With DFT-PBEsol, we obtain for Al₅InN₄As₂ (space group R3) (under biaxial strain of +2.4% in the (0001) plane) an energy difference ΔE with respect to the unstrained lattice of 13.46 meV per atom and a mean in-plane stress σ∥ (positive = tensile) of 5.513 GPa.
With DFT-HSE06, we obtain for tin disulfide (SnS₂) (space group I-42d) a calculated band gap of 3.02 eV. As measured, SnS2 (P-3m1) has a band gap of 2.2 eV (298 K, direct).
Calculations on Hg₅SSeTe₃ (space group R3m) (under uniaxial strain of -2% in the [0001] direction) with DFT (LDA) yield a V/N of 30.6 Å³ per atom.
Calculations on Sr3InO (space group Pm-3m) (+1% biaxial strain in the (001) plane) with SevenNet-l3i5 (machine-learned potential) (remark: without LO-TO splitting) yield a top zone-centre optical mode of 236 cm^-1.
Calculations on Mo₂SrBaO₈ (space group Pm) (under biaxial strain of +0.8% in the (100) plane) with DFT-HSE06 yield a lattice constant a of 4.547 Å, a cell length b of 5.902 Å, a lattice parameter c of 7.557 Å, a ρ of 4.472 g/cm³, a mean NN distance of 1.881 Å and a shortest Mo–neighbor distance in the first coordination shell of 1.732 Å.
Calculations on CuNiSr₂Sb₂ (space group P-6m2) (under biaxial strain of +2.4% in the (0001) plane) with DFT-r2SCAN yield a lowest Γ-point phonon frequency excluding acoustic modes (imaginary reported as negative) of 61.35 cm^-1.
With PET-OMAD-S (machine-learned potential), we obtain for Ba₃SSe₂ (space group P-3m1) a c44 of 30.87 GPa, a Voigt-Reuss-Hill Poisson ratio ν_VRH of 0.271, a longitudinal wave speed cL in a polycrystal of 3.751 km/s, a polycrystalline transverse sound velocity of 2.102 km/s and a Debye temperature derived from elastic moduli of 214.8 K.
With HSE06+D3, we obtain for YHBr₂ (space group P6₃/mmc) ((0001) in-plane biaxial strain of +2.4%, no out-of-plane cell relaxation) a calculated lowest direct band-gap energy E_dir of 4.619 eV, an energy difference ΔE with respect to the unstrained lattice of 8.877 meV per atom and a mean in-plane stress σ∥ (positive = tensile) of 2.553 GPa.
Calculations on CaZr2TeO8 (space group Cmmm) with HSEsol yield a polycrystalline transverse sound velocity of 4.141 km/s and a Debye temperature derived from elastic moduli of 593.7 K.
Calculations on Al₂MnV (space group F-43m) (-3% uniaxial deformation along [110], cell otherwise fixed) with optB86b-vdW yield an energy difference ΔE with respect to the unstrained lattice of 10.59 meV per atom and a stress along the uniaxial loading direction (positive for tension) of -9.187 GPa.
With DFT-PBEsol, we obtain for Nb₃HfCN₃ (space group Amm2) (remark: without LO-TO splitting) a top zone-centre optical mode of 695 cm^-1.
Calculations on Ga₂NAs (space group R3m) with DFT-PBEsol (remark: without LO-TO splitting) yield a top zone-centre optical mode of 552 cm^-1.
Calculations on W₂TiZrN₂ (space group Amm2) with DFT-r2SCAN yield a V/N of 13.2 Å³ per atom.
With DFT-r2SCAN, we obtain for Ta₂Li₂SeS₃ (space group P3m1) a lowest Γ-point phonon frequency excluding acoustic modes (imaginary reported as negative) of 44.42 cm^-1, an average high-frequency dielectric constant of 11.16 and a directionally averaged long-wavelength refractive index of 3.341.
With PET-OMAD-S (machine-learned potential), we obtain for Ga₂MgGe (space group P4/mmm) a V/N of 17.9 Å³ per atom.
With SCAN, we obtain for ScLiC (space group F-43m) a calculated lowest direct band-gap energy E_dir of 1.226 eV.